When an O atom (bonded to 1 Ga and 2 Zn; to 1 Ga and 3 Zn without the defect; 1.86 Å from the defect) at interstitial H (charge +1; as a hydroxyl; nearest metals Zn at 2.2 Å, Ga at 2.4 Å, Zn at 2.6 Å, Zn at 2.7 Å and In at 2.7 Å) in melt-quenched amorphous InGaZnO4 (quench rate 270 K/ps) is calculated with HSE06 on r2SCAN geometries (remark: such values missed their lab check; a learned potential made the glass), the quadrupole coupling C_Q of ¹⁷O is -5.26 MHz.